Compound, Space group, Case, Theory, Remark, Result
the aqueous cleavage of the In-N bond of In(OH)2(H2O)-NH2 (a cluster model of InN) by HF, -, "3 further explicit waters, etchant at 1 mol/L, a path on which the metal first binds the new group", LC-ωPBE-D3(BJ)/SMD//B3LYP-D4, "this method missed its lab check; the change with temperature is unreliable; the metal has fewer neighbors than in many solids, so may react far more easily than its film; the metal may hold too few waters; ωB97M-V's barriers on metals are below measured ones", "log10 of the Eyring rate per bond in s⁻¹ (80 °C, 1 mol/L of etchant) 5.3"
W(110) with 3.5×10¹⁴ cm⁻² F adsorbed on the terrace, -, "etch step *WOF3 + *F → WOF4(g) (the W is an adatom, and takes F from the terrace), in-plane supercell area: 1.13 nm2", transition-state theory on r2SCAN+rVV10, not checked against measurements; a higher saddle may lie on the way; the products lie above the transition state, log10 of the rate constant of crossing the barrier in s⁻¹ (25 °C) -3.8; log10 of the rate constant of crossing the barrier in s⁻¹ (250 °C) 3.2; log10 of the rate constant of crossing the barrier in s⁻¹ (600 °C) 6.8
CH₃NCH₂ on Ru/Si-terminated RuSi(110) (CsCl prototype), -, -, rev-vdW-DF2, this method missed its lab check on binding energies, harmonic free energy of adsorption at 10 Pa (200 °C) 0.13 eV; harmonic free energy of adsorption at 10 Pa (300 °C) 0.41 eV; harmonic free energy of adsorption at 10 Pa (400 °C) 0.69 eV
Al at the Σ13 (510) symmetric tilt grain boundary about [001] in bcc Mo, -, "lowest-energy site, one solute atom per 0.76 nm²", r²SCAN, -, shortest Al-Mo distance from the solute 2.56 Å; Bader charge of the Al solute 1.22 e; Voronoi volume of the Al solute 15.8 Å³
gaseous AlMe(iBu), -, name: isobutyl(methyl)aluminium, ωB97M-V//ωB97X-D3(BJ), -, change in the cation's energy on relaxing from the neutral's geometry -1.01 eV; change in the anion's energy on relaxing from the neutral's geometry -0.33 eV
Al₂Ti, "Cmmm, No. 65", "Al vacancy (VAl), Al at 4j, with b > a", r2SCAN + defect scattering theory, not checked against measurements, residual resistivity in the dilute limit (averaged over directions) 28.5 μΩ cm per at.%; residual resistivity in the dilute limit (along a) 18.3 μΩ cm per at.%; residual resistivity in the dilute limit (along b) 25.2 μΩ cm per at.%; residual resistivity in the dilute limit (along c) 42.1 μΩ cm per at.%
gaseous Mg(iPr)Cl, -, name: chloro(isopropyl)magnesium, ωB97M-V//ωB97X-D3(BJ), -, change in the cation's energy on relaxing from the neutral's geometry -0.69 eV
TiI₄ adsorbed on Si-terminated C54 TiSi₂(111) with 8.8 × 10¹⁴ atoms/cm² of predeposited Si, -, periodic surface cell of 1.36 square nanometres, rev-vdW-DF2, this method missed its lab check on clean surfaces; an adsorbed state may be short-lived, change in adsorption energy from the clean surface (positive if weaker) 0.57 eV
L12 Cu₃Au, -, "single-crystalline, (111) top surface, in-plane current with I ⟂ [101̄], specularity parameter p = 0 at all surfaces", r2SCAN + a Boltzmann size-effect model, not checked against measurements; its bulk resistivity comes from a calculation that missed its lab check, square-wire resistivity at 295 K (5 nm wide) 21.6 μΩ cm; square-wire resistivity at 295 K (10 nm wide) 12.4 μΩ cm; square-wire resistivity at 295 K (20 nm wide) 7.75 μΩ cm
cubic diamond (carbon), -, Ba on a lattice site (BaC), DD-RSH-CAM, not converged with the cell's size, zero phonon line (electron capture at charge +1) 3.64 eV; relaxation energy (electron capture at charge +1) 0.30 eV; mean phonon energy (electron capture at charge +1) 79 meV; lower bound on the Huang Rhys factor (electron capture at charge +1) 3.8; classical barrier to nonradiative capture (electron capture at charge +1) 9.38 eV; emission peak if radiative (electron capture at charge +1) 3.34 eV
otherwise H-terminated Si(110), -, "band of the Si-H stretch of SiH3 bonded to Si (2 modes per cell) at the reacting site after the step Si2H6(g) → Si2H5* + H* (at two bonded surface atoms (bare Si and bare Si)), slab model with a cell area of 1.3 nm²", PBEsol, the product may have lower forms, harmonic wavenumber (intensity-weighted mean) 2135 cm-1
GaAl3P4, P-43m, "Bi on P's site, an ordered alloy", r2SCAN with HSE06 band edges, "spin-orbit coupling matters here, and is left out", transition level above valence band (+1/0) 0.31 eV; transition level below conduction band (+1/0) 1.99 eV
"hole-induced peroxide defect (self-trapped holes, net charge +2) in amorphous In-Ga-Zn oxide of atomic ratio In:Ga:Zn = 1:1:2", -, "on atoms within a few angstroms of one oxygen site at the valence band top, originally bonded to zinc atoms at 1.88, 1.90 and 1.91 Å", DD-PBE0, "a learned potential made the glass; not checked against measurements, and a related check on crystals missed; a single hole may be bound too weakly; one site in one model; includes a lasting rearrangement of the glass", transition level below conduction band (+2/+1) 2.18 eV; transition level above valence band (+2/+1) 1.27 eV
NH3 adsorbed on Si-terminated tetragonal MoSi2(112), -, -, detailed balance with unit sticking on r2SCAN+rVV10//rev-vdW-DF2, the same calculation in rev-vdW-DF2 missed its lab check on binding energies, log10 of the desorption rate constant in s⁻¹ (200 °C) 4.9; log10 of the desorption rate constant in s⁻¹ (300 °C) 6.7; log10 of the desorption rate constant in s⁻¹ (400 °C) 8.0
bixbyite indium oxide, "Ia3̄, No. 206", "Ti at the In position (TiIn), charge +1, on the In site with 6 O at 2.13 to 2.23 Å, atom: In with 6 O at 2.16 to 2.28 Å, 3.4 Å from the defect", r2SCAN ΔSCF, "such values missed their lab check, which had only other elements", core-level In 3d binding-energy shift (relative to the same site in the perfect crystal) 0.40 eV; core-level In 3d binding-energy shift (relative to the mean over In's sites in the perfect crystal) 0.36 eV; initial-state part of the In 3d shift (relative to the same site in the perfect crystal) 0.42 eV; final-state (screening) part of the In 3d shift (relative to the same site in the perfect crystal) -0.02 eV
gaseous ZnH(vinyl), -, name: hydrido(vinyl)zinc, PBE0-D3(BJ)//ωB97X-D3(BJ), not checked against measurements; more diffuse functions might bind the anion more; the ion is at best metastable, adiabatic electron affinity -0.30 eV; anion vertical detachment energy 0.26 eV
Ru₂Al₃, "I4/mmm, No. 139", "Ni at the Al position (NiAl), Wyckoff position 4e (Al)", r²SCAN, not checked against measurements; it's magnetic in only some functionals, "formation energy relative to that of Ni's most stable site (extreme Ru-rich limit, where a native defect costs no energy) 0.00 eV; formation energy relative to that of Ni's most stable site (extreme Al-rich limit, where a native defect costs no energy) 2.80 eV; formation energy relative to that of Ni's most stable site (chemical potentials midway between their two extremes) 1.02 eV"
HfF₄(100) surface, -, "reaction Hf(CF3COO)2* + 2 F* → Hf vacancy + HfF2(CF3COO)2(g) at a top Hf atom (originally bonded to 6 F), in-plane supercell area: 1.52 nm2", ωB97M-V//r2SCAN+rVV10, not checked against measurements, desorption energy of the etch product 4.77 eV
gaseous SiMe(NHMe), -, name: methyl(methylamido)silicon, ωB97M-V//ωB97X-D3(BJ), -, ground-state spin multiplicity 1
bulk SiGe (F-43m) in which 3.12% of the silicon sites are occupied by aluminum (impurity density 7.3×10²⁰ cm⁻³), -, "ordered alloy supercell, periodic charge-neutral doping, pristine r2SCAN lattice constants, SOC not included", r²SCAN, not checked against measurements, Fermi level below the valence band edge (undoped host with as many holes in rigid bands) 0.296 eV; density of states at the Fermi level (undoped host with as many holes in rigid bands) 4e+21 per eV per cm³
anatase TiO2 with 1 Ca for Ti and 1 O vacancy in 16 formula units, -, "lowest arrangement found, stress-free, space group Pm, the ideal anatase cell's axes a ≤ b", PBEsol on r2SCAN+rVV10 geometries, not checked against measurements; functionals give different space groups, mean Born effective charge of O along a -2.99 e; mean Born effective charge of O along b -3.15 e; mean Born effective charge of O along c -2.77 e
Cr-substituted wurtzite AlN (16.7% cation-site substitution), -, "zero pressure, one Al₄₀Cr₈N₄₈ SQS", HSE06, -, static permittivity perpendicular to c (at fixed strain) 9.54; static permittivity along c (at fixed strain) 10.61
free pair of neutral sulfur and barium atoms, -, "lowest state found, E(AB) − E(A) − E(B)", scalar-relativistic LDA, not checked against measurements, interaction energy (1.2 Å apart) 75.15 eV; interaction energy (1.3 Å apart) 49.62 eV; interaction energy (1.4 Å apart) 31.79 eV; interaction energy (1.5 Å apart) 19.91 eV; interaction energy (1.6 Å apart) 11.89 eV; interaction energy (1.8 Å apart) 2.355 eV
BaAg₅, "P6/mmm, No. 191", r2SCAN-relaxed structure, r2SCAN + spin-orbit coupling + Boltzmann transport with a constant mean free path, the same calculation in r2SCAN missed its lab check; a component's sign depends on the scattering that is assumed; so anisotropic that a polycrystal's value can lie far from the mean, ordinary weak-field Hall coefficient at 295 K (negative if electron-like) (field along a) -1.67 ×10⁻¹⁰ m³/C; ordinary weak-field Hall coefficient at 295 K (negative if electron-like) (field along c) -5.96 ×10⁻¹⁰ m³/C; ordinary weak-field Hall coefficient at 295 K (negative if electron-like) (averaged over directions) -3.10 ×10⁻¹⁰ m³/C